HSE06 hybrid DFT run on CrSbSe [P213] finished: net magnetic moment = 1.00 μB/atom